Simulation summary

Calculations on tetragonal Pd3AgAu4 (I4/mmm) with r2SCAN yield an optical absorption per unit volume of a small spherical particle in water between 400 and 700 nm of 21 μm²/μm³ and an optical absorption per unit volume of a small spherical particle in water between 700 and 1350 nm of 5.0 μm²/μm³.
Calculations on monoclinic ScRuGa2 (P21/m) with r2SCAN yield an optical absorption per unit volume of a small spherical particle in water between 400 and 700 nm of 13 μm²/μm³ and an optical absorption per unit volume of a small spherical particle in water between 700 and 1350 nm of 4.5 μm²/μm³.
Calculations on HfRuSi (P-62m) with r2SCAN yield an optical absorption per unit volume of a small spherical particle in water between 400 and 700 nm of 10 μm²/μm³ and an optical absorption per unit volume of a small spherical particle in water between 700 and 1350 nm of 5.1 μm²/μm³.
With r2SCAN, we obtain for MgZnSn2 (P4/mmm) an optical absorption per unit volume of a small spherical particle in water between 400 and 700 nm of 6.4 μm²/μm³ and an optical absorption per unit volume of a small spherical particle in water between 700 and 1350 nm of 1.6 μm²/μm³.
Calculations on orthorhombic Ni6ZnB2 (Immm) with r2SCAN yield an optical absorption per unit volume of a small spherical particle in water between 400 and 700 nm of 18 μm²/μm³ and an optical absorption per unit volume of a small spherical particle in water between 700 and 1350 nm of 4.2 μm²/μm³.
With r2SCAN, we obtain for cubic Tb3Ni6Ga2 (Im-3m) an optical absorption per unit volume of a small spherical particle in water between 400 and 700 nm of 18 μm²/μm³ and an optical absorption per unit volume of a small spherical particle in water between 700 and 1350 nm of 3.9 μm²/μm³.
With r2SCAN, we obtain for tetragonal CaMg2Au2 (I4/mmm) an optical absorption per unit volume of a small spherical particle in water between 400 and 700 nm of 28 μm²/μm³ and an optical absorption per unit volume of a small spherical particle in water between 700 and 1350 nm of 3.9 μm²/μm³.
Calculations on orthorhombic ScVFe (Imma) with r2SCAN yield an optical absorption per unit volume of a small spherical particle in water between 400 and 700 nm of 14 μm²/μm³ and an optical absorption per unit volume of a small spherical particle in water between 700 and 1350 nm of 3.7 μm²/μm³.
With r2SCAN, we obtain for orthorhombic Mg2Pd8Bi (Immm) an optical absorption per unit volume of a small spherical particle in water between 400 and 700 nm of 21 μm²/μm³ and an optical absorption per unit volume of a small spherical particle in water between 700 and 1350 nm of 4.8 μm²/μm³.
With r2SCAN, we obtain for orthorhombic Y2AuZn5 (Cmcm) an optical absorption per unit volume of a small spherical particle in water between 400 and 700 nm of 25 μm²/μm³ and an optical absorption per unit volume of a small spherical particle in water between 700 and 1350 nm of 3.5 μm²/μm³.
Calculations on ScNiRuP2 (I-4m2) with r2SCAN yield an optical absorption per unit volume of a small spherical particle in water between 400 and 700 nm of 16 μm²/μm³ and an optical absorption per unit volume of a small spherical particle in water between 700 and 1350 nm of 4.9 μm²/μm³.
With r2SCAN, we obtain for hexagonal LaPt6Ga4 (P-6m2) an optical absorption per unit volume of a small spherical particle in water between 400 and 700 nm of 16 μm²/μm³ and an optical absorption per unit volume of a small spherical particle in water between 700 and 1350 nm of 5.0 μm²/μm³.
Calculations on cubic MgZrAuZn (F-43m) with r2SCAN yield an optical absorption per unit volume of a small spherical particle in water between 400 and 700 nm of 19 μm²/μm³ and an optical absorption per unit volume of a small spherical particle in water between 700 and 1350 nm of 5.4 μm²/μm³.
With r2SCAN, we obtain for ZrPdZn2 (F-43m) an optical absorption per unit volume of a small spherical particle in water between 400 and 700 nm of 16 μm²/μm³ and an optical absorption per unit volume of a small spherical particle in water between 700 and 1350 nm of 4.6 μm²/μm³.
Calculations on tetragonal Ca4YAu5 (P4/mmm) with r2SCAN yield an optical absorption per unit volume of a small spherical particle in water between 400 and 700 nm of 39 μm²/μm³ and an optical absorption per unit volume of a small spherical particle in water between 700 and 1350 nm of 4.6 μm²/μm³.
Calculations on cubic MgIrPdSn (F-43m) with r2SCAN yield an optical absorption per unit volume of a small spherical particle in water between 400 and 700 nm of 25 μm²/μm³ and an optical absorption per unit volume of a small spherical particle in water between 700 and 1350 nm of 6.7 μm²/μm³.